Calculated properties

Within HSE06, tetragonal silver indium sulfide ((001) biaxial strain, ε = -3%) is found to have a theoretical smallest direct gap of 1.534 eV. In experiments on unstrained AgInS2 (chalcopyrite, I-42d), the band gap is 1.87 eV (direct).

monoclinic SnHgZn3S3Te2 [Cm] was studied in r2SCAN, where its theoretical smallest direct gap equals 1.301 eV.

rhombohedral palladium dioxide [R-3m] was studied in HSE06+D3, where its theoretical smallest direct gap equals 3.177 eV.

Within HSE06, rhombohedral ordered In0.6Al0.4As [R3m] (pressurized to 3 GPa) is found to have a theoretical smallest direct gap of 1.261 eV.